DFT results

Task: estimate the RPBE//rev-vdW-DF2 result for the elementary step Rh(cyclo[CCH2CH2CHCHCH2CH2CH])(ads) → Rh(ads) + cyclo[CCH2CH2CHCHCH2CH2CH](ads) on the Rh(100) surface.
Answer: activation energy (E_a) relative to the adsorbed reactant state 1.44 eV

Task: estimate the rev-vdW-DF2 result for the reaction Ni(CH3N(CH3)CH2C(CH3)O)(dmap)* → Ni(dmap)* + CH3N(CH3)CH2C(CH3)O* on Al-terminated NiAl(100) (dmap: 1-dimethylamino-2-propoxide) (remark: this method missed its lab check; close to its periodic image, so may depend on the cell's size; an earlier saddle may be higher).
Answer: activation energy (E_a) relative to the adsorbed reactant state 0.61 eV

Task: estimate the optB88-vdW//rev-vdW-DF2 result for the bond-breaking step MoO2I2* → MoO2I* + I* on iodine-precovered molybdenum (321), 5.4 I nm⁻² (supercell area of 1.11 nm²) (remark: the same calculation in rev-vdW-DF2 missed its lab check on clean surfaces' barriers; the layer rearranges into a higher form than its reference, and a lower one may exist; the saddle has no imaginary mode on a rigid slab).
Answer: activation energy (E_a) relative to the adsorbed reactant state 1.41 eV

Task: estimate the rev-vdW-DF2 result for the Si3H8* → SiH3SiH2* + SiH3* reaction on Si-precovered (12.6 Si/nm²), Si-terminated RhSi(011) of MnP type with axes b < a < c (supercell area of 1.58 nm²) (remark: this method missed its lab check on clean surfaces' barriers; the search may have missed a lower arrangement of the layer).
Answer: activation energy (E_a) relative to the adsorbed reactant state 0.74 eV, E_a of the reverse step, with the products adsorbed apart as the reference 1.73 eV and apparent activation barrier, referenced to the gas-phase reactant 0.15 eV